Simulation summary

Sc3IrIn2Al3 (P-62m) by DFT-r2SCAN => mean Bader charge (Sc) 1.53 e, mean Bader charge (Ir) -4.27 e, mean Bader charge (In) -2.05 e, mean Bader charge (Al) 1.26 e
In₆Co₄Ca (I-42m) by DFT-r2SCAN => mean Bader charge (Ca) 1.35 e, mean Bader charge (Co) -0.39 e, mean Bader charge (In) 0.03 e
Au₅PtPd₆ (Cmmm) by DFT-r2SCAN => unscreened plasma energy of free electrons 4.98 eV, least unscreened plasma energy over polarisations 4.48 eV, plasmonic quality −ε1/ε2 at 633 nm 0.60, sunlight absorbed by an opaque piece 32 %, daylight through a 10 nm film 27 %, width of hyperbolic range 0.00 eV
CrTlS₂ (R3m) by DFT-r2SCAN => net magnetic moment 0.75 μB/atom; vs measured: CrTlS2 (phase not stated): saturation moment per atom = 0.497 μB (powder, 3 K)
MoTiP₂ (P-3m1) by DFT-r2SCAN => electrons per atom (filled shells, Ti 3d) 3.1, band centre from the Fermi level (filled shells, Ti 3d) -2.18 eV, electrons per atom (filled shells, Mo 4d) 5.4, band centre from the Fermi level (filled shells, Mo 4d) -3.12 eV, electrons per atom (filled shells, P 3p) 3.6, band centre from the Fermi level (filled shells, P 3p) -4.11 eV
Cu₉CaSr₂ (R-3m) by DFT-r2SCAN => states at the Fermi level per eV per atom of its element (Sr 4d) 0.90, states at the Fermi level per eV per atom of its element (Ca 3d) 0.39, states at the Fermi level per eV per atom of its element (Cu 3d) 0.11
BiInSe3 (R3m) by r2SCAN+rVV10 shifted to the HSE06 gap => refractive index at 589 nm (across c) 4.85, refractive index at 589 nm (along c) 5.01
C₇H₇NO (P2₁/c) by r2SCAN+rVV10 => mean Bader basin volume (C) 9.6 Å³, mean Bader basin volume (H) 6.2 Å³, mean Bader basin volume (O) 18.5 Å³, mean Bader basin volume (N) 10.6 Å³